DFT results

At the DFT-r2SCAN level, a Zn atom (bonded to 4 O at 1.88 to 2.09 Å) in amorphous InGaZnO4 (cooled at 3 K/ps) (defect-free, quenched sample 7) (remark: such values missed their lab check; a learned potential made the glass) shows a ⁶⁷Zn quadrupolar coupling constant C_Q of 23.2 MHz and a quadrupolar asymmetry of 0.65.